DFT results

Calculations on an O atom (bonded to 3 Ga; 3.63 Å from the defect) at interstitial H (charge +1; as a hydroxyl; nearest metals Ga at 2.4 Å, Ga at 2.6 Å, Zn at 2.6 Å, Zn at 2.9 Å and Ga at 3.0 Å) in amorphous InGaZnO4 with a low mass density of 5.53 g cm⁻³ with HSE06 on r2SCAN geometries (remark: such values missed their lab check; a learned potential made the glass) yield a quadrupole coupling C_Q of ¹⁷O of 5.38 MHz.